Compound  System  Theory  Remark  Result
hydroxylated (0001) surface of α-Al₂O₃ with a bridging OH density of 15.3 nm⁻²  O atom (bonded to C and Hf) of intact adsorbed Hf(OMe)4, adsorbed at an areal density of 0.73/nm²  HSE06 ΔSCF on r2SCAN+rVV10 geometries  not checked against measurements  EB(O 1s) − EB(O 1s of O bonded to C and Hf in Hf(OMe)4 gas) -2.45 eV
reaction CoH(tmeda)Cl* → Co(tmeda)Cl* + H* on Al/Co-terminated CoAl(110)  tmeda: tetramethylethylenediamine  rev-vdW-DF2  this method missed its lab check; the program warned about an electronic state  Ea from the adsorbed reactant 0.30 eV